DFT results

AgPdIn2Bi2 (F222) | mBEEF | ΔE_f -0.12 eV atom⁻¹
Al3 Co4 In3 Mn2 (I4/mmm) | HSE06 (remark: doubtful) | ΔE_f -0.08 eV atom⁻¹
Cu3Rh4Ge2 (P-3m1) | r2SCAN | ΔE_f -0.28 eV atom⁻¹
Si11 Sn1 (P-4m2) | PBEsol | ΔE_f 0.05 eV atom⁻¹
Cs1 H2 I1 (Pmmn) | RPA@r2SCAN | ΔE_f -0.94 eV atom⁻¹
Al3 Ba2 Ga1 O8 (P1) | HSE06 | ΔE_f -2.95 eV atom⁻¹
Li3 Na1 S4 Sr2 (Cm) | BEEF-vdW | ΔE_f -1.70 eV atom⁻¹
H6 Ir1 K1 Li1 Rb1 (F-43m) | PET-OMat-S+D3(BJ) (machine-learned potential) | ΔE_f -0.29 eV atom⁻¹